Simulation summary

Within PBEsol, Nb at the Σ13 symmetric tilt grain boundary of hcp Ru with boundary plane (31-40) and tilt axis [0001] (0.83 nm² per solute atom) (remark: the same calculation in r2SCAN missed its lab check) is found to have a segregation energy at the most stable site, relative to a substitutional site in bulk Ru (negative = favorable segregation) of -1.08 eV.